Calculated properties

* LiSmO2 (space group P21/c), at 300 K: r2SCAN meta-GGA frequency below which heat is carried (50%) 53 cm-1, frequency below which heat is carried (90%) 348 cm-1
* CsSmMnSe3 (space group Cmcm), at 300 K: r2SCAN+rVV10 frequency below which heat is carried (50%) 42 cm-1, frequency below which heat is carried (90%) 132 cm-1
* magnesite (magnesium carbonate), calculated at 300 K: r2SCAN meta-GGA frequency below which heat is carried (50%) 157 cm-1, frequency below which heat is carried (90%) 276 cm-1
* BiMgO$_{3}$ (space group R3, #146), calculated at 300 K: r2SCAN meta-GGA frequency below which heat is carried (50%) 40 cm-1, frequency below which heat is carried (90%) 147 cm-1